Pt2ZrIn (P63/mmc) was studied in r2SCAN, where its abs(CQ) for In equals 396 MHz and its highest NQR transition frequency for In equals 66.1 MHz.

Within r2SCAN+rVV10, Te2SeO7 (Pmn21) is found to have a mean Te Bader volume of 16.3 Å^3, a mean Se Bader volume of 8.1 Å^3 and a mean O Bader volume of 15.4 Å^3.